ZnInGaO4 in R3m, Pt on Ga's site, ordered model, charge -1, Pt relaxed off the site, no free-carrier scattering, averaged over directions
functional: HSE06 (partly with r2SCAN force constants) + T-matrix and Boltzmann transport
remark: the same calculation in r2SCAN missed its lab check on dopants that give free carriers; the defect's scattering is probably a little low; the real, disordered material conducts heat much less well
lattice heat conductivity for 1 × 10¹⁷ defects per cubic centimetre at 300 K: 24.6 W/m-K
phonon thermal conductivity at 300 K and a defect density of 1 × 10¹⁸ cm⁻³: 24.5 W/m-K
lattice thermal conductivity at 300 K for a defect concentration of 1 × 10¹⁹ cm⁻³: 23.2 W/m-K
κph (T = 300 K, N_def = 1 × 10²⁰ cm⁻³): 17.7 W/m-K
lattice thermal conductivity at 300 K for a defect concentration of 1 × 10²¹ cm⁻³: 9.24 W/m-K